Task: estimate the r2SCAN with HSE06's shift result for glassy BaO-Al$_2$O$_3$-HfO$_2$-Sc$_2$O$_3$ (molar ratio 39.2:18.3:30.1:12.4) (remark: a learned potential made the glass).
Answer: calculated Tauc gap 5.37 eV and RI at 633 nm 1.859